| crystal | case | theory | remark | result |
|---|---|---|---|---|
| gaseous ZnC12H29N3O, the monomer of Zn2(C10H24N3O)2(Et)2 (C10H24N3O has SMILES CN(C)CC([O-])(CN(C)C)CN(C)C) | from the crystal with space group P-1, 1 formula unit per primitive cell | rev-vdW-DF2 | - | dipole moment 3.52 D; lowest harmonic wavenumber 36 cm-1 |
| atomic F adsorbed on 4H-SiC(0001), with one H on each top Si atom | coverage 1.02 per nm² | r2SCAN+rVV10 | at best metastable, as a reacted form is lower in r2SCAN+rVV10; a bond of the surface opens | shortest bond from adsorbate F to surface Si 1.63 Å |
| [Cu(H2O)6]³⁺ dissolved in water | octahedral, triplet | ωB97M-V/SMD//B3LYP-D4 with 12 explicit outer waters | a species often fell apart among outer waters | total intrinsic atomic orbital charge on the outer waters 1.10 e |
| a-InGaZnO4 model prepared by cooling at 270 K/ps | O atom (bonded to 2 In, 1 Ga and 1 Zn; to 2 In and 1 Ga without the defect; 3.14 Å from the defect) at an O vacancy (charge +2; the missing O was bonded to 1 Ga and 2 Zn; nearest metals Ga at 2.0 Å, Ga at 3.0 Å, Zn at 3.0 Å, Zn at 3.0 Å and Ga at 3.1 Å) | r2SCAN meta-GGA | not checked against measurements; a learned potential made the glass; includes a lasting rearrangement of the glass; without the cell's charged background, about 0.2 eV higher per unit of positive charge; with the core hole its sign may differ | initial-state O 1s binding-energy shift (relative to its element's mean in the defect-free film) 0.47 eV; initial-state O 1s binding-energy shift (relative to the same atom without the defect) 0.21 eV |
| thermal atomic layer deposition of RhSi from [RhCl(CO)2]2 and then SiH2Cl2 on the silicon-terminated RhSi(011) surface (MnP structure, b < a < c) | doses: 10 Pa for 2 s then 100 Pa for 10 s, with 5 s purges | a mean-field microkinetic model on RPBE//rev-vdW-DF2 (worse than guessing on published processes) | this model missed its lab check; growth from the precursor alone may be false; the model has no sink for the precursor's carbon, so any that stays limits growth; some by-products' volatility is assumed; saturation is unsure, as dense layers rebuild the surface; no growth of RhSi; that may be false, as this functional puts deposition too far uphill; not yet steady | net Rh growth per cycle (100 °C) 0.026 atoms/nm²; net Si growth per cycle (100 °C) 0.0087 atoms/nm² |
| m-hafnium oxide | molybdenum substitutional on hafnium (Mo_{Hf}), in its lowest form at each charge | DD-r2SCAN | the supercell may bias an open shell's anisotropy; not checked against measurements | slope of the formation energy with tensile biaxial strain in the (001) plane (charge 0) 42 meV/%; slope of the formation energy with tensile strain under uniaxial stress along [100] (charge 0) 7 meV/% |
| reaction Rh(acac)(cod)* → Rh(acac)* + cod* on Rh(211) | acac: acetylacetonate, cod: 1,5-cyclooctadiene | optB88-vdW//rev-vdW-DF2 | this method puts whole depositions too far uphill | reaction energy (each species adsorbed separately) -1.07 eV |
| gas-phase dissociative electron attachment e⁻ + RuCpMe(CO) → RuMe(CO) + Cp⁻ | - | ωB97M-V//ωB97X-D3(BJ) | not checked against measurements | thermochemical threshold energy at 0 K 1.99 eV |